Within r2SCAN, a double perovskite NbYSr2O6(1 1 -3) slab is found to have a surface formation energy of 1.20 J/m².
The (110) surface of SrAlTaO5 (space group C2/c) was studied in r2SCAN, where its surface formation energy equals 1.23 J/m².
Within r2SCAN, an orthorhombic Al3Ag7(0 3 1) slab (space group Amm2) is found to have a surface formation energy of 0.99 J/m².
a tetragonal GaRhSc2(1 0 2) slab (space group P4/mmm) was studied in r2SCAN, where its surface formation energy equals 1.36 J/m².
a hexagonal Zn3Cu2Ce(11-21) slab (space group P6/mmm) was studied in r2SCAN, where its surface formation energy equals 1.34 J/m².
Within r2SCAN+rVV10, an orthorhombic Cs2Te3(2 2 1) slab (space group Cmc2_1) is found to have a surface formation energy of 0.26 J/m².
an orthorhombic Zn2Ni4Y3(1 2 2) slab (space group Amm2) (no spin) was studied in r2SCAN+rVV10, where its surface formation energy equals 1.57 J/m².
a trigonal V4Sc2O9(0001) slab (space group P-3c1) was studied in r2SCAN, where its surface formation energy equals 1.53 J/m².
Within r2SCAN+rVV10, a monoclinic In3SbTe3(2 0 1) slab (space group Cm) is found to have a surface formation energy of 0.42 J/m².
a tetragonal GaNaTe2(2 1 1) slab (space group I4/mcm) was studied in r2SCAN, where its surface formation energy equals 0.24 J/m².
an orthorhombic FeWB(1 0 3) slab (space group Pnma) was studied in r2SCAN, where its surface formation energy equals 3.34 J/m².
Within r2SCAN, an inverse perovskite Sr3GeO(1 0 0) slab (space group Pnma) is found to have a surface formation energy of 0.64 J/m².
Within r2SCAN, a rhombohedral Zr2AsSe(01-18) slab (space group R3m) is found to have a surface formation energy of 0.85 J/m².
Within r2SCAN+rVV10, a tetragonal Ti5Te4(3 1 0) slab (space group I4/m) is found to have a surface formation energy of 0.62 J/m².
a cubic AlHgCs2Br6(2 1 1) slab (space group Fm-3m) was studied in r2SCAN+rVV10, where its surface formation energy equals 0.15 J/m².
Within r2SCAN+rVV10, a C-type Pm2O3(1 1 1) slab is found to have a surface formation energy of 1.12 J/m².